DFT results

DFT (LDA) predicts that ordered Sr0.5Ca0.5TaO3 (space group I-42m) (+3% biaxial strain in (110), no Poisson relaxation) has a density of electronic states g(E) within roughly 0.2 eV on either side of the Fermi level of 0.262 states/eV per atom.
PET-OMat-S (machine-learned potential) gives Ti2NiSn (space group Ama2) a Hill shear modulus of 24.11 GPa and a VRH Young's modulus of 67.61 GPa.
DFT-PBEsol predicts that Ba2Zr2Ge3O12 (space group R-3) has a V/N of 12 Å³ per atom.
HSE06@PBE gives Na2Be3S4 (space group P-6m2) (+2.4% biaxial strain in (0001), no Poisson relaxation) a computed Eg of 3.6 eV.
RPBE+SOC predicts that an isolated sheet of WVSSe3 has a computed Eg of 0.0 eV.
WC gives GeSiO4 (space group P21) (+1.5% uniaxial strain along [100]) a computed Eg^dir of 4.539 eV.
DFT-PBEsol gives ordered In0.8Al0.2P (space group Cm) (using the In4AlAs5 cell parameters) an electron band mass of 0.04 m_e.
DFT-PBE gives TiNbCo4 (space group F-43m) (+1.5% biaxial strain in the (001) plane) a V/N of 13 Å³ per atom.